First-principles data

r2SCAN+rVV10 gives a surface Mo atom (bonded to 10 Mo, and to S of the adsorbate; level with the adsorbate-free surface's top heavy atom; one of 3 alike) beside reacted H2S (split into S (on Mo) and 2 × H (on Mo)) on bare Mo(110) (coverage 0.89 per nm²) (remark: other products may be lower) a shortest Mo–Mo bond of 2.66 Å, a longest Mo–Mo bond length of 3.30 Å and a substrate–adsorbate bond distance d(Mo–S) of 2.39 Å. HSE06 on r2SCAN geometries predicts that an In atom (bonded to 5 O; to 6 O without the defect; 3.21 Å from the defect) at interstitial H (charge -1; as a hydroxyl; nearest metals In at 2.3 Å, In at 2.4 Å, In at 2.4 Å, In at 2.8 Å and In at 2.9 Å) in amorphous In-Ga-Zn oxide (In:Ga:Zn = 3:1:2) (remark: such values missed their lab check, which had only other elements; a learned potential made the glass; it may ionize in a larger cell; metals trap two of the electrons, and in HSE06 such forms are almost never as stable as charge +1; the sign means little, as η is near 1) has a ¹¹⁵In quadrupole coupling C_Q (eQV_zz/h) of -169 MHz. rev-vdW-DF2 gives a 3-atom Ru cluster on bare GaAs(110) (lowest form found, including any reaction with the surface) (remark: the same calculation in r2SCAN+rVV10 missed its lab check; an atom lies within the surface; it reacts with the surface, and a lower structure may well be missing) an energy gain per atom on clustering of isolated adatoms (positive if clustering is favorable) of 1.10 eV, a formation energy per atom with respect to bulk metal of 1.30 eV and an average binding energy per atom of the supported cluster, free-atom reference (positive = bound) of 5.86 eV. r2SCAN+rVV10 predicts that a 2-atom Ir cluster on monolayer MoS2 (remark: this method missed its lab check; reactions weren't searched for, so a lower one may exist) has an energy of the configuration with broken surface bonds relative to the lowest-energy intact one of -1.25 eV. r2SCAN ΔSCF on r2SCAN+rVV10 geometries gives a C atom (in C5H9O2; bonded to 2 C and O) of reacted acetylacetone (enol) (turned into C5H9O2 (with H from the slab, on Si)) on Si(110), with one H on each top Si atom (coverage 0.80 per nm²) (remark: not checked against measurements; other products may be lower) a C 1s BE relative to C coordinated to O and 2 C in acetylacetone vapor (1.31, 1.38 and 1.49 Å from the adjacent heavy atoms) of -1.89 eV, an initial-state part of the C 1s shift (relative to C bonded to O and 2 C in gaseous Hacac, 1.31, 1.38 and 1.49 Å from its heavy neighbours) of -0.52 eV and a final-state (screening) part of the C 1s shift (relative to C bonded to O and 2 C in gaseous Hacac, 1.31, 1.38 and 1.49 Å from its heavy neighbours) of -1.37 eV. HSE predicts that substitutional defect Br_Te in an unsupported 2H-MoTe2 sheet one monolayer thick (remark: may be a broken-symmetry spin state; such sites, shapes and spins missed their lab check) has a total magnetic moment (spin only) in charge state 0 of 1 Bohr magnetons. r²SCAN gives a regular Zn-O bond near the interface of amorphous HfO2 on amorphous InGaZn4O7 (1.9 Å into the amorphous InGaZn4O7 from interface 2, total charge 0, reaction: among the atoms of Zn-O + HF, a step that breaks Zn-O, Zn-F, O-Hf, Hf-O and O-H and forms Zn-F, O-Hf, O-H and Hf-O) (remark: one path at one site in one model; may include a change elsewhere in the stack; an end point may not be fully relaxed; not checked against measurements) a ΔE = E_final − E_initial of 0.40 eV. optB88-vdW//rev-vdW-DF2 predicts that Al(C2H5)(ads) → Al(ads) + C2H5(ads) on NiAl(110) with mixed Al/Ni termination (remark: the same calculation in rev-vdW-DF2 missed its lab check) has a barrier height from the adsorbed reactant to the transition state of 1.41 eV. ωB97M-V//r2SCAN+rVV10 gives the reaction O-H* + O-InMe2* → (O)2InMe* + CH4 (later ligand exchange; following O-H* + InMe3 → O-InMe2* + CH4; the grafted In is bonded to one O and one OH of the surface) on hydroxylated bixbyite In2O3(111) surface with a bridging OH density of 3.4 nm⁻² (1.78 nm² simulation cell) (remark: r2SCAN+rVV10 missed its lab check on barriers; a lower path may exist) an activation energy of 1.69 eV and an Ea,rev (from an intermediate) of 1.13 eV. HSE06 ΔSCF on r2SCAN+rVV10 geometries gives an N atom (in a molecule with no bond to the surface; bonded to H and 2 C; accepting an H bond from O) of intact adsorbed HNMe2 on amorphous SiO2 with 4.1 OH per nm² (coverage 0.69 per nm²) (remark: not checked against measurements; one small patch, and a learned potential made the glass; the surface is metastable, as it has a lower form; at best metastable, as a reacted form is lower) a core-level N 1s binding-energy shift (relative to N bonded to H and 2 C in gaseous HNMe2) of 1.04 eV. r2SCAN+rVV10 gives a single Pd atom on unsupported pristine single-layer graphene at 2% equibiaxial tensile strain (where the atom settles on the sheet) (remark: this method missed its lab check) an out-of-plane distance from the center plane of the sheet of 2.06 Å. r2SCAN+rVV10 predicts that 6.25 cat% La-doped t-ZrO2 (P42/nmc) with charge-compensating vacancies on 1.56% of the oxygen sites and dopants filling, one after another, neighboring cation layers normal to the polar-phase b axis (variable-cell relaxation to zero stress, Zr30La2O63 supercell) (remark: the tetragonal cell is distorted, and is tetragonal only on average) has an average Born effective charge of La of 4.29 e, an average Born effective charge of Zr of 5.42 e and an average Born effective charge of O of -2.72 e. HSE06-D3(BJ)//r2SCAN+rVV10 predicts that butanoic acid adsorbed on OH-terminated amorphous HfO2 (6.7 OH nm⁻²) (1.19 nm² periodic slab model) (remark: not checked against measurements; one patch of a glass that a learned potential made) has a molecular ΔE_ads (negative for binding) of -1.60 eV. r2SCAN+rVV10 predicts that the reaction RuCp2 → C10H9Ru* + H* (by C-H scission, with the H going to the surface's N; RuCp2 = bis(cyclopentadienyl)ruthenium) at a full inhibitor layer of acetic acid (bound by AcOH → C2H3O2* + ½ H2; 5.6 per nm²), less one molecule per cell, on bare TiN(100) slab (1.78 nm² periodic slab model) has a reacting H-N distance at the transition state of 1.24 Å, a reacting C-H distance at the transition state of 1.68 Å and a reacting C-Ti distance at the transition state of 2.27 Å. RPBE ΔSCF on r2SCAN+rVV10 geometries gives a C atom (bonded to H, 2 C and Ru; one of 10 alike) of gaseous bis(cyclopentadienyl)ruthenium (RuCp2) (free molecule) (remark: its lab check passed, but lacked some of these elements) a C 1s core ionization energy (vacuum-level reference, calibrated using one measured peak) of 290.02 eV and a C 1s CLS relative to C coordinated to 4 H in an isolated CH4 molecule of -0.82 eV. ωB97M-V//ωB97X-D3(BJ) gives gaseous CFCl2I (name: dichlorofluoroiodomethane) (remark: not checked against measurements) an E(neutral) − E(anion) with both at the neutral equilibrium geometry of 0.39 eV, an EA (adiabatic) of 1.57 eV and a vertical detachment energy of the anion of 2.81 eV.